Computed values

H-covered Si(001)-(2×1) whose reaction site has one Ge atom directly underneath, reaction SiCl2(g) + H* → SiHCl2* (insertion in a surface bond) at a surface Si atom, surface supercell of 2.36 nm² | rev-vdW-DF2//r²SCAN+rVV10 (remark: not checked against measurements) | adsorption energy before reaction (negative if bound) -0.56 eV | reaction energy relative to the separated reactants -1.72 eV
tetragonal SrTiO<sub>3</sub>(001) exposing a bare SrO surface plane, etch step *Sr + *OH + HF(g) → *Sr-F + H2O(g) (HF turning OH into H2O, with its F going to Sr; once the site has reacted with 1 HF), cell area 1.21 nm² | RPBE//r²SCAN+rVV10 (remark: not checked against measurements) | adsorption energy before reaction (negative if bound) -0.98 eV | ΔE (separated reactants → separated products) -0.64 eV | energy of reaction from the isolated reactants to the adsorbed products, without desorption -1.20 eV | desorption energy (E<sub>des</sub>) of the gas-phase product 0.56 eV